DFT results

r2SCAN meta-GGA gives Ga5N4P in R3m an a-axis length of 3.305 angstrom, a c-axis lattice parameter of 41.14 angstrom, a ρ of 5.578 g cm⁻³ and an average distance from each atom to its closest neighbor of 1.984 angstrom.
r2SCAN meta-GGA gives ZrTa3Pt2Ge4 in Cm, no. 8 an a-axis length of 10.58 angstrom, a cell length b of 3.697 angstrom, a c-axis lattice parameter of 9.730 angstrom, a ρ of 12.96 g cm⁻³, an average distance from each atom to its closest neighbor of 2.551 angstrom and an angle β between the conventional lattice vectors a and c of 117.7 degrees.
r2SCAN meta-GGA gives HfTa2W8 in C2/m, no. 12 a density of states within about 0.4 eV of the Fermi energy of 0.502 states/eV per atom, an isotropic shear modulus μ (Hill approximation) of 106.0 GPa, a VRH-averaged elastic modulus E of 280.8 GPa, a ν_H of 0.325, a v_L (polycrystal) of 4.721 km s⁻¹ and a transverse elastic wave velocity in the polycrystal of 2.405 km s⁻¹.
r2SCAN meta-GGA predicts that ordered In0.5Ga0.5As in P-4m2, no. 115 (with the lattice vectors of InGaSb2) has an isotropic shear modulus μ (Hill approximation) of 24.64 GPa, a VRH-averaged elastic modulus E of 49.50 GPa, a C11 of 50.34 GPa, a C12 of -3.85 GPa, a C13 of 2.48 GPa and a C33 of 47.03 GPa.